Computed values

compound  case  method  remark  ¹⁷O QCC (C_Q) [MHz]  electric field gradient asymmetry parameter
amorphous InGaZnO4 of low density (5.24 g/cm³)  O atom (bonded to 1 In, 1 Ga and 1 Zn at 1.80 to 2.19 Å), defect-free, quenched sample 5  DFT-r2SCAN  such values missed their lab check; a learned potential made the glass  -3.40  0.75